DFT results

Q: What does DFT (r2SCAN) give for Nb3Ru5 [Cmmm]?
A: The formation energy per atom is -0.26 eV atom⁻¹.

Q: What does r2SCAN+rVV10 give for SrB2Se6 [Cmce]?
A: The mean net atomic charge of Sr from Bader analysis is 1.57 e, the mean net atomic charge of B from Bader analysis is 0.87 e and the mean net atomic charge of Se from Bader analysis is -0.55 e.

Q: What does r2SCAN+rVV10 give for Ag2NbF8 [C2/m]?
A: The plasma frequency ωp is 1.62 eV, the vF,rms is 3.65 ×10⁵ m/s, the product of resistivity and mean free path is 68.1 ×10⁻¹⁶ Ω m², the smallest principal plasma frequency is 0.03 eV, the largest principal plasma frequency is 2.80 eV and the best-axis ρλ is 22.8 ×10⁻¹⁶ Ω m².

Task: estimate the r2SCAN+U result for KGdNiO3 [Cmcm].
Answer: E(VB) − E(VB−1) in the spin channel of the valence-band maximum 0.05 eV

Task: estimate the DFT (r2SCAN) result for Pd2AgB [R3m].
Answer: minimum palladium–boron bond distance d_min 2.12 Å and minimum palladium–silver bond distance d_min 2.87 Å

Task: estimate the DFT (r2SCAN) result for PrRhSn [P-62m].
Answer: CIELAB lightness 78, CIE 1976 a* coordinate -6, b* coordinate in CIELAB colour space 4 and chroma C* 7

Q: What does DFT (r2SCAN) give for AgAuGa [P-6m2]?
A: The bulk elastic modulus is 104 GPa.

Q: What does r2SCAN+rVV10 give for C2H8N6NiS2 [P2_1/c]?
A: The hole eff. mass (b direction) is 5.0 mₑ, the mh at 6° to [001] is 7.0 mₑ and the hole mass 6° off the bc-plane normal is 22 mₑ.

Task: estimate the r2SCAN+U result for MnGe2O6 [P4_2/mnm].
Answer: absolute value of the nuclear quadrupole coupling constant of germanium 14.9 MHz and highest zero-field quadrupole resonance frequency of the Ge nuclei 2.41 MHz

Q: What does hybrid DFT (HSE06) give for Cs3AuF2 [Pmc2_1]?
A: The calculated smallest direct gap is 2.90 eV, the calculated Eg (with SOC) is 2.81 eV and the calculated Eg^dir (with SOC) is 2.83 eV.

Task: estimate the DFT (r2SCAN) result for ScRu2Ga [Fm-3m].
Answer: wavelength of the dip in reflectivity 600 nm and reflectivity at the dip 25 %

Task: estimate the r2SCAN+rVV10 result for RbAcSn2Br8 [P-1].
Answer: electric field gradient (EFG) Vzz at tin nuclei -11.2 ×10²¹ V/m² and Sn quadrupolar asymmetry parameter ηQ 0.14